First-principles data

formula & system & functional & average lattice thermal conductivity at 300 K (PBEsol) [W/(m K)] \\
\hline
chalcopyrite BeSiAs$_2$ & temperature: 300 & Boltzmann equation in PBEsol & 115.2 \\